{"formula": "Ta3TiRh2", "sg": "#99", "xc": "DFT (LDA)", "E_form [eV per atom]": -0.34}
{"formula": "La3Au", "sg": "#123", "xc": "DFT (r2SCAN)", "E_form [eV per atom]": -0.41}
{"formula": "ScIn2N3", "sg": "Imm2", "xc": "DFT-PBEsol", "E_form [eV per atom]": -0.55}
{"formula": "CsVSSe2", "sg": "P-1", "xc": "WC", "remark": "doubtful: it includes the strain energy of another functional's geometry", "E_form [eV per atom]": -0.94}
{"formula": "Be3Hg2SSe4", "sg": "#160", "xc": "DFT-PBEsol", "E_form [eV per atom]": -0.47}
{"formula": "Mg4ZnS5", "sg": "#166", "xc": "AM05", "E_form [eV per atom]": -1.19}
{"formula": "SrAg2SiS4", "sg": "#23", "xc": "r2SCAN+D3(BJ)", "remark": "doubtful: it includes the strain energy of another functional's geometry", "E_form [eV per atom]": -1.08}
{"formula": "La2ZnPtO6", "sg": "R-3", "xc": "r2SCAN+rVV10", "E_form [eV per atom]": -2.51}
{"formula": "Sc2O2IBr", "sg": "#12", "xc": "vdW-DF2", "E_form [eV per atom]": -3.01}
{"formula": "NbRu2In", "sg": "#225", "xc": "DFT-PBEsol", "E_form [eV per atom]": -0.26}
{"formula": "Cs2Rb2CdP2", "sg": "R-3m", "xc": "SCAN+rVV10", "E_form [eV per atom]": -0.45}
{"formula": "LaAg2Al2", "sg": "#139", "xc": "DFT (LDA)", "E_form [eV per atom]": -0.38}
{"formula": "CaZnAl2", "sg": "R-3m", "xc": "hybrid DFT (HSE06)", "E_form [eV per atom]": -0.14}
{"formula": "Ta4WRu3", "sg": "I4/mmm", "xc": "hybrid DFT (HSE06)", "remark": "doubtful: it includes the strain energy of another functional's geometry", "E_form [eV per atom]": -0.45}
{"formula": "CsK3Cu3Ag", "sg": "#25", "xc": "DFT (r2SCAN)", "E_form [eV per atom]": 0.31}
{"formula": "stannite Cu2CdSiTe4", "sg": "I-42m", "xc": "N12", "E_form [eV per atom]": -0.14}
{"formula": "AgHg2GaTe4", "sg": "#121", "xc": "DFT (LDA)", "E_form [eV per atom]": -0.18}
{"formula": "Li3Cl2At", "sg": "#44", "xc": "rev-vdW-DF2", "E_form [eV per atom]": -1.70}
{"formula": "Nb3N", "sg": "#187", "xc": "RPA@r2SCAN", "E_form [eV per atom]": -0.42}
{"formula": "YTi2Ga4", "sg": "I4/mmm", "xc": "AM05", "E_form [eV per atom]": -0.60}
{"formula": "AlHfZn4", "sg": "#191", "xc": "r2SCAN+D3(BJ)-ATM", "E_form [eV per atom]": -0.19}
{"formula": "SrMgGa2", "sg": "#225", "xc": "MACE-MPA-0 (machine-learned potential)", "E_form [eV per atom]": -0.27}
{"formula": "Li12Sb3As", "sg": "Pm-3m", "xc": "DFT (LDA)", "remark": "doubtful: it includes the strain energy of another functional's geometry", "E_form [eV per atom]": -0.72}
{"formula": "Bi2SSe2", "sg": "R-3m", "xc": "N12", "remark": "doubtful: it includes the strain energy of another functional's geometry", "E_form [eV per atom]": -0.36}
{"formula": "LiCa2AsO", "sg": "P4/mmm", "xc": "DFT (r2SCAN)", "E_form [eV per atom]": -2.00}
{"formula": "Ba2SnPbO6", "sg": "Fm-3m", "xc": "rev-vdW-DF2", "E_form [eV per atom]": -2.19}
{"formula": "Na2TiCrTe4", "sg": "#10", "xc": "r2SCAN+rVV10", "E_form [eV per atom]": -0.85}
{"formula": "L1₂-ordered Pd3Ag", "xc": "hybrid DFT (HSE06)", "E_form [eV per atom]": -0.07}
{"formula": "Ti3Sn", "sg": "#63", "xc": "DFT (r2SCAN)", "E_form [eV per atom]": -0.33}
{"formula": "Sn2NbTe2", "sg": "#139", "xc": "optB88-vdW", "E_form [eV per atom]": 0.12}
{"formula": "CuSnGe2O6", "sg": "#146", "xc": "rVV10", "E_form [eV per atom]": -1.39}
{"formula": "ScNbAs", "sg": "#129", "xc": "hybrid DFT (HSE06)", "remark": "doubtful: it includes the strain energy of another functional's geometry", "E_form [eV per atom]": -1.03}